First-principles data

We ran r2SCAN+rVV10 on Ti-substituted wurtzite Al0.75Sc0.25N (cation-site fraction 18.8%) with compensating cation vacancies (cation-site fraction 6.25%) (zero external stress, random alloy modelled by one Al24Sc12Ti9N48 SQS) and found that its mean Born effective charge of nitrogen at right angles to the c axis is -2.88 e and its mean Z*_33 of N (3 ∥ c) is -3.14 e.

When wurtzite AlN co-doped with Ca (16.7% of cation sites) and Zr (16.7% of cation sites) ((0001) film, ε_xx = ε_yy = -3%, single SQS cell (Al32Ca8Zr8N48)) is calculated with r2SCAN+rVV10, the mean Born effective charge of nitrogen at right angles to the c axis is -2.76 e and the mean Z*_33 of N (3 ∥ c) is -2.85 e.

When wurtzite AlN with Mg on 12.5% of the cation sites and W on 4.17% of the cation sites (stress-free, one quasi-random Al40Mg6W2N48 cell) is calculated with r2SCAN+rVV10, the mean Born effective charge of nitrogen at right angles to the c axis is -2.52 e and the mean Z*_33 of N (3 ∥ c) is -2.72 e.

We ran r2SCAN+rVV10 on wurtzite AlN co-doped with Ca (16.7% of cation sites) and Si (16.7% of cation sites) (zero external stress, random alloy modelled by one Al32Ca8Si8N48 SQS) and found that its mean Born effective charge of nitrogen at right angles to the c axis is -2.61 e and its mean Z*_33 of N (3 ∥ c) is -2.70 e.

We ran r2SCAN+rVV10 on wurtzite Al0.67Sc0.33N with Lu on 2.08% of the cation sites (stress-free, one quasi-random Al31Sc16LuN48 cell) and found that its mean Born effective charge of nitrogen at right angles to the c axis is -2.77 e and its mean Z*_33 of N (3 ∥ c) is -2.93 e.

When wurtzite Al0.75Sc0.25N alloyed with B at 8.33% of the cation sites ((0001) film, ε_xx = ε_yy = +3%, single SQS cell (Al32Sc12B4N48)) is calculated with r2SCAN+rVV10, the mean Born effective charge of nitrogen at right angles to the c axis is -2.68 e and the mean Z*_33 of N (3 ∥ c) is -2.94 e.

When wurtzite AlN co-doped with Mg (25% of cation sites) and Sn (25% of cation sites) (zero external stress, random alloy modelled by one Al24Mg12Sn12N48 SQS) is calculated with r2SCAN+rVV10, the mean Born effective charge of nitrogen at right angles to the c axis is -2.54 e and the mean Z*_33 of N (3 ∥ c) is -2.70 e.

When wurtzite AlN co-doped with Zn (8.33% of cation sites) and Hf (8.33% of cation sites) ((0001) film, ε_xx = ε_yy = +2%, single SQS cell (Al40Zn4Hf4N48)) is calculated with r2SCAN+rVV10, the mean Born effective charge of nitrogen at right angles to the c axis is -2.60 e and the mean Z*_33 of N (3 ∥ c) is -2.83 e.

When wurtzite AlN co-doped with Mg (16.7% of cation sites) and Si (16.7% of cation sites) ((0001) film, ε_xx = ε_yy = -3%, single SQS cell (Al32Mg8Si8N48)) is calculated with r2SCAN+rVV10, the mean Born effective charge of nitrogen at right angles to the c axis is -2.51 e and the mean Z*_33 of N (3 ∥ c) is -2.64 e.

We ran r2SCAN+rVV10 on wurtzite Al0.67Sc0.33N alloyed with B at 16.7% of the cation sites ((0001) film, ε_xx = ε_yy = +2%, single SQS cell (Al24Sc16B8N48)) and found that its mean Born effective charge of nitrogen at right angles to the c axis is -2.79 e and its mean Z*_33 of N (3 ∥ c) is -2.96 e.

We ran r2SCAN+rVV10 on wurtzite AlN co-doped with Zn (8.33% of cation sites) and Ti (8.33% of cation sites) ((0001) film, ε_xx = ε_yy = +2%, single SQS cell (Al40Zn4Ti4N48)) and found that its mean Born effective charge of nitrogen at right angles to the c axis is -2.60 e and its mean Z*_33 of N (3 ∥ c) is -2.84 e.

When wurtzite Al0.67Sc0.33N alloyed with Y at 16.7% of the cation sites ((0001) film, ε_xx = ε_yy = +2%, single SQS cell (Al24Sc16Y8N48)) is calculated with r2SCAN+rVV10, the mean Born effective charge of nitrogen at right angles to the c axis is -2.89 e and the mean Z*_33 of N (3 ∥ c) is -3.12 e.

We ran r2SCAN+rVV10 on wurtzite AlN co-doped with In (4.17% of cation sites) and Lu (4.17% of cation sites) (zero external stress, random alloy modelled by one Al44In2Lu2N48 SQS) and found that its mean Born effective charge of nitrogen at right angles to the c axis is -2.56 e and its mean Z*_33 of N (3 ∥ c) is -2.72 e.

When wurtzite Al0.67Sc0.33N doped with Zn on 12.5% of cation sites and charge-compensated by vacancies on 4.17% of the N sites (zero external stress, random alloy modelled by one Al26Sc16Zn6N46 SQS) is calculated with r2SCAN+rVV10, the mean Born effective charge of nitrogen at right angles to the c axis is -2.75 e and the mean Z*_33 of N (3 ∥ c) is -2.92 e.

When wurtzite Al0.75Sc0.25N alloyed with B at 12.5% of the cation sites (zero external stress, random alloy modelled by one Al30Sc12B6N48 SQS) is calculated with r2SCAN+rVV10, the mean Born effective charge of nitrogen at right angles to the c axis is -2.71 e and the mean Z*_33 of N (3 ∥ c) is -2.90 e.